Simulation summary

| crystal | symmetry | system | functional | result |
|---|---|---|---|---|
| Zr3Te2 | I4/mmm, No. 139 | biaxially strained by -3% in the (001) plane | r2SCAN+D3(BJ) | density of states within about 0.2 eV of the Fermi level 0.460 states/eV per atom; energy relative to the unstrained cell 31.41 meV/atom; mean in-plane stress, positive in tension -6.780 GPa |
| CeRu2CP | Cmcm, No. 63 | - | r²SCAN | density of states within about 0.2 eV of the Fermi level 1.083 states/eV per atom |